Computed values

We ran HSE on the (001) surface of Hf2Pt2InSb (I-42d) (ending in half a plane of Pt over Hf2InSb, from the bulk band edges) and found that its ionization energy is 4.7 eV.
We ran r2SCAN+rVV10 on a (001) slab of monoclinic C₁₄H₁₆Ag₂F₆N₆O₈S₂ (C2/m, #12) (outermost layer O, subsurface 2 H, from the bulk band edges) and found that its ionization energy is 5.8 eV.
We ran r²SCAN on a (010) slab of orthorhombic MoZn₃N₄ (Pmn2₁, #31) (outermost layer Zn₂N₂, subsurface ZnMoN, from the bulk band edges) and found that its ionization energy is 5.7 eV.
When a (201̄) slab of jeppeite (Ti₆K₂O₁₃) (outermost layer K (out of KO), subsurface O, O (out of KO) and Ti, from the bulk band edges) is calculated with HSE, the ionization energy is 5.9 eV.
When a (11̄0) slab of triclinic C₁₀H₈N₁₄Zn (P1̄, #2) (outermost layer N, subsurface a half-occupied layer of H, N (out of CN), CH (out of ZnC₂H₂N₃), N, 2 C (out of C₂N), N, N (out of C₂N), C, H, ZnCHN₃ (out of ZnC₂H₂N₃), H, N, C (out of CN), a half-occupied layer of H, HN₄, C, C and CH, from the bulk band edges) is calculated with HSE, the ionization energy is 6.0 eV.
We ran r²SCAN on the (010) surface of DyTaO4 (P2/c) (ending in 2 O over Dy, from the bulk band edges) (remark: 4f levels left out) and found that its ionization energy is 7.9 eV.
We ran HSE on the (01-12) surface of Ba3WO6 (R-3) (ending in Ba over BaO2, from the bulk band edges) and found that its ionization energy is 4.7 eV.
When a (310) slab of orthorhombic SnZn₂O₄ (Cmmm, #65) (outermost layer a half-occupied layer of O, subsurface Zn, a half-occupied layer of O and Sn, from the bulk band edges) is calculated with HSE, the ionization energy is 8.7 eV. Measurements on SnZn2O4 (Fd-3m) find an ionisation energy of 7.94 eV.
When a (001) slab of orthorhombic FeBaKO₃ (Cmce, #64) (outermost layer O, subsurface Ba, from the bulk band edges) is calculated with r2SCAN+U, the ionization energy is 4.4 eV.
When the (001) surface of MgWO4 (P2/c) (ending in O over O, from the bulk band edges) is calculated with HSE, the ionization energy is 8.7 eV.
When a (101̄4) slab of norsethite BaMgC₂O₆ (R3̄m, #166) (outermost layer O, subsurface 2 O, from the bulk band edges) is calculated with r²SCAN, the ionization energy is 6.2 eV.
When a (001) slab of orthorhombic NaBC₄O₈ (Cmcm, #63) (outermost layer O, subsurface O and C, from the bulk band edges) is calculated with HSE, the ionization energy is 9.0 eV.